DFT results

ZnCl2 (I-42d, No. 122), Au replacing Zn, 1/10 substitution / r2SCAN+rVV10 / total spin moment per cell 1 μB / maximum spin magnetic moment on a single atom 0.440 μB
Ge3Si5 (C2/c), neutral Ge vacancy (next to 1 Ge and 3 Si), 32-atom cell / GGA-PBE (remark: doubtful) / total spin moment per cell 0.224 μB / maximum spin magnetic moment on a single atom 0.049 μB
Li2SiO3 (Cmc2_1, No. 36), neutral Li vacancy defect, 48 atoms per supercell / LDA / total spin moment per cell 1 μB / maximum spin magnetic moment on a single atom 0.138 μB
In2Ga2As3Sb (R3m, No. 160), Fe replacing Ga (site 2 of 2), 1/8 substitution / GGA-PBE (remark: doubtful: the moment doesn't fit the electron count, so bands are partly filled on this k-mesh) / total spin moment per cell 3.766 μB / maximum spin magnetic moment on a single atom 3.158 μB